formula & symmetry & system & functional & remark & result \\
\hline
AlAgO₂ & P6₃/mmc, #194 & Mo_Ag defect, 1 out of 8 & PBEsol+U & - & net spin moment of the cell 0.946 μB; largest spin moment on one atom 0.598 μB \\
WNiO₄ & P2/c, #13 & Al_Ni defect, 1 out of 4 & r2SCAN+rVV10 & not the ground state & net spin moment of the cell 5 μB; largest spin moment on one atom 1.565 μB \\
Zn₅Hg₃S₇Se & P3m1, #156 & V_Hg⁰ defect (site 3 of 3), calculated in a cell of 48 atoms & r2SCAN+D3(BJ)-ATM & doubtful: the moment doesn't fit the electron count, so bands are partly filled on this k-mesh & net spin moment of the cell 0.556 μB; largest spin moment on one atom 0.092 μB \\
Ru₃Ca₂O₈ & P1, #1 & Sb_Ru defect (site 2 of 3), 1 out of 6 & DFT-LDA & - & net spin moment of the cell 2.946 μB; largest spin moment on one atom 0.682 μB \\
CaNaClBr₂ & Cmcm, #63 & Te_Br defect, 1 out of 12 & r²SCAN & - & net spin moment of the cell 1 μB; largest spin moment on one atom 0.631 μB \\
CrIn₂ScS₆ & R3, #146 & Liᵢ⁰ defect, calculated in a cell of 40 atoms & GGA-PBEsol & - & net spin moment of the cell 11 μB; largest spin moment on one atom 2.522 μB \\
Ba4NiSbO8 & P2/m & Lu substituting for Ba (site 2 of 2), 1 in 8 & r²SCAN & - & net spin moment of the cell 3 μB; largest spin moment on one atom 1.375 μB \\
β-Sr₂SiO₄ & P2₁/c, #14 & Ru_Sr defect (17-fold site), 1 out of 8 & r²SCAN & - & net spin moment of the cell 4 μB; largest spin moment on one atom 2.864 μB \\
Al₄GaP₂As₃ & Imm2, #44 & V_P⁰ defect (next to 4 Al), calculated in a cell of 30 atoms & GGA-PBEsol & doubtful: the moment doesn't fit the electron count, so bands are partly filled on this k-mesh & net spin moment of the cell 0.547 μB; largest spin moment on one atom 0.029 μB \\
LiVN2 & I-42d & Sn substituting for V, 1 in 10 & DFT-LDA & doubtful: the moment doesn't fit the electron count, so bands are partly filled on this k-mesh & net spin moment of the cell 0.864 μB; largest spin moment on one atom 0.025 μB \\
AlGa₇P₆As₂ & Cmm2, #35 & V_P⁰ defect (site 3 of 3), calculated in a cell of 32 atoms & r²SCAN & doubtful & net spin moment of the cell 0.333 μB; largest spin moment on one atom 0.044 μB \\
monoclinic In₂Ge₂O₇ & - & W_In defect, 1 out of 6 & r2SCAN+rVV10 & - & net spin moment of the cell 2.923 μB \\